Crystal & Symmetry & Case & Functional & Remark & Electron work function [eV] \\
\hline
(001)-oriented Ag$_{4}$Pt$_{7}$ surface & No. 12 & film 6.7 angstroms in thickness & r2SCAN & - & 5.50 \\
Hf$_{4}$Sb$_{2}$AsP & - & thin (11$\bar{2}$0)-oriented layer, ~8 Å thick, outermost P replaced by Bi & r2SCAN & - & 4.19 \\
(110)-oriented InLa$_{8}$Mg$_{2}$ surface & No. 12 & film 10.4 angstroms in thickness & rMS-RPBEl & - & 2.60 \\
(010)-oriented Mo$_{2}$V surface & No. 11 & film 10.9 angstroms in thickness & HISS & - & 4.66 \\
(100)-oriented PtPdCaGe$_{2}$ surface & No. 129 & film 4.3 angstroms in thickness & PBEsol & - & 3.82 \\
(100)-oriented Sn$_{2}$Zn$_{2}$Eu surface & No. 129 & film 4.5 angstroms in thickness & r2SCAN & - & 4.05 \\
Fe2CoPdNi2 & - & (100) film, about 11 Å thick (on the ordered crystal's own axes), with Mn for the outermost Ni & PBEsol & - & 4.01 \\
(100)-oriented CoZrSi surface & No. 62 & film 16.0 angstroms in thickness & r2SCAN & - & 4.78 \\
NbAsSe5 & - & sheet & LDA & doubtful: the k-mesh, or the interpolation on it, may be too coarse & 4.97 \\
(10$\bar{1}$0)-oriented discandium carbide surface & No. 164 & film 5.7 angstroms in thickness & r2SCAN & - & 2.79 \\
Ti2NbRu6Al3 & P-3m1 & (10-10) surface, 3.7 Å film & r2SCAN & - & 4.26 \\
RhCu2 & P-3m1 & (0001) surface, 12.5 Å film & HSE06 & doubtful & 4.84 \\
(101)-oriented Pd$_{4}$Pt$_{5}$Ru surface & No. 123 & film 10.8 angstroms in thickness & HSE06 & - & 5.01 \\
(10$\bar{1}$1)-oriented ZnNi$_{4}$ surface & No. 166 & film 4.3 angstroms in thickness & PBEsol & doubtful: the cells may differ in a second way, such as a distortion that only some of them made, so their differences needn't come from the stated change & 4.87 \\
BaSrCuGe & - & (11-20) film, about 9 Å thick (on the ordered crystal's own axes), with Li for the outermost Ba & r2SCAN & doubtful & 3.07 \\
(100)-oriented MnPdCaGe$_{2}$ surface & No. 119 & film 4.1 angstroms in thickness & HSE06 & - & 3.47 \\
(001)-oriented IrSb$_{2}$ surface & No. 14 & film 6.1 angstroms in thickness & r2SCAN & doubtful & 4.33 \\
LaCa$_{4}$Se$_{5}$ & - & thin (001)-oriented layer, around 15 Å thick, {100} surface in the parent cubic setting, substitutional Zn on the outermost Ca sites & HSEsol+SOC & doubtful & 5.23 \\
(010)-oriented TaZrC$_{2}$ surface & No. 59 & film 4.6 angstroms in thickness & HSE06 & - & 3.00 \\
CoPd2Ni & R3m & (11-20) surface, 5.3 Å film & r2SCAN & - & 4.52 \\
(100)-oriented Pd$_{7}$ScGe$_{2}$ surface & No. 139 & film 4.0 angstroms in thickness & r2SCAN & - & 4.36 \\
(100)-oriented Ni$_{5}$Pt$_{4}$ surface & No. 139 & film 11.7 angstroms in thickness & r2SCAN & - & 4.73 \\
(001)-oriented Cu$_{5}$CoTi$_{6}$ surface & No. 12 & film 18.9 angstroms in thickness & r2SCAN & doubtful & 4.07 \\
(010)-oriented NiFeB$_{2}$ surface & No. 11 & film 4.5 angstroms in thickness & r2SCAN & doubtful & 5.14 \\